Simulation summary

compound  space group  case  theory  result
TiNbIr2SiGe  P3m1, No. 156  1 + 1 superlattice  PET-OMat-S (machine-learned potential)  bulk modulus 210 GPa
SrCaAu2Bi2  P3m1, No. 156  1 + 1 superlattice  GGA-PBEsol  density of states within about 0.4 eV of the Fermi level 0.193 states/eV per atom